DFT results

We ran r2SCAN on TiIr2NbO8 in Cmmm, No. 65 (at 12 GPa) and found that its electronic DOS in a window of about ±0.4 eV centered on the Fermi energy is 0.261 states/eV per atom.
When TiVO4 in P-421m (-3% uniaxial strain along [001]) is calculated with r2SCAN, the electronic DOS in a window of about ±0.4 eV centered on the Fermi energy is 0.335 states/eV per atom, the spin polarization P close to the Fermi level is 98.83 % and the largest on-site spin moment is 0.776 μB.